Simulation summary

crystal & case & method & remark & result \\
\hline
reaction Ru(PhEt)(chd)* → Ru(cyclo[CH2CHCHCHCHCH])(PhEt)* + H* on Ru(0001) precovered with 3.8 NH per nm² & 1.59 nm² cell, PhEt: ethylbenzene, chd: 1,3-cyclohexadiene & harmonic transition-state theory on r2SCAN+rVV10//rev-vdW-DF2 & the same calculation in rev-vdW-DF2 missed its lab check on clean surfaces' barriers; may be too fast, as any rise to the separated fragments isn't counted & log10 of the forward rate constant in s⁻¹ (200 °C) 1.6; log10 of the forward rate constant in s⁻¹ (300 °C) 3.6; log10 of the forward rate constant in s⁻¹ (400 °C) 5.0 \\
elementary step CH$_3$C(O)$_2$CHC(C)O* + O* → CH$_3$C(O)$_2$CC(C)O* + OH* on Mo(110) & - & harmonic transition-state theory on optB88-vdW//rev-vdW-DF2 & the same calculation in rev-vdW-DF2 missed its lab check on barriers & log10 of the forward rate constant in s⁻¹ (200 °C, per site at unit coverages) -8.7; log10 of the forward rate constant in s⁻¹ (300 °C, per site at unit coverages) -4.9; log10 of the forward rate constant in s⁻¹ (400 °C, per site at unit coverages) -2.1; log10 of the backward rate constant in s⁻¹ (300 °C, per site at unit coverages) 6.8 \\
elementary step CHCHCCHO* + O* → CHCHCCO* + OH* on Ir(111) & - & harmonic transition-state theory on r2SCAN+rVV10//rev-vdW-DF2 & the same calculation in rev-vdW-DF2 missed its lab check on barriers & log10 of the forward rate constant in s⁻¹ (200 °C, per site at unit coverages) -7.3; log10 of the forward rate constant in s⁻¹ (300 °C, per site at unit coverages) -3.7; log10 of the forward rate constant in s⁻¹ (400 °C, per site at unit coverages) -1.2; log10 of the backward rate constant in s⁻¹ (300 °C, per site at unit coverages) -2.2 \\
the reaction MoH(Cp)* → Mo(Cp)* + H* on Si-terminated hexagonal MoSi2(10-11) & - & harmonic transition-state theory on RPBE//rev-vdW-DF2 & - & log10 of the forward rate constant in s⁻¹ (200 °C) 6.6; log10 of the forward rate constant in s⁻¹ (300 °C) 7.8; log10 of the forward rate constant in s⁻¹ (400 °C) 8.6; log10 of the backward rate constant in s⁻¹ (300 °C, per site at unit coverages) 7.2 \\
ring-opening reaction of cyclo[C(CHC)CHCHCHCH]* to adsorbed CHCHCHCHCCHC over Rh(111) & - & harmonic transition-state theory on RPBE//rev-vdW-DF2 & - & log10 of the forward rate constant in s⁻¹ (200 °C) 0.7; log10 of the forward rate constant in s⁻¹ (300 °C) 2.9; log10 of the forward rate constant in s⁻¹ (400 °C) 4.4; log10 of the backward rate constant in s⁻¹ (300 °C) 5.7 \\
the reaction CH2C(CH2)NH2* → CH2C(CH)NH2* + H* on Mo/N-terminated β-Mo2N(001) & - & harmonic transition-state theory on rev-vdW-DF2 & this method missed its lab check on barriers; the program warned about an electronic state & log10 of the forward rate constant in s⁻¹ (200 °C) 8.4; log10 of the forward rate constant in s⁻¹ (300 °C) 9.2; log10 of the forward rate constant in s⁻¹ (400 °C) 9.7; log10 of the backward rate constant in s⁻¹ (300 °C, per site at unit coverages) 6.1 \\
HCl(ads) → Cl(ads) + H(ads) on δ-Ni$_2$Si(100) (Ni-terminated, cell axes b < a < c) & - & harmonic transition-state theory on r2SCAN+rVV10//rev-vdW-DF2 & the same calculation in rev-vdW-DF2 missed its lab check on barriers; the saddle is mainly another motion than the bond's breaking & log10 of the forward rate constant in s⁻¹ (200 °C) 12.5; log10 of the forward rate constant in s⁻¹ (300 °C) 12.6; log10 of the forward rate constant in s⁻¹ (400 °C) 12.6; log10 of the backward rate constant in s⁻¹ (300 °C, per site at unit coverages) 3.4; log10 of the reaction probability per collision from the gas (300 °C) 0.0 \\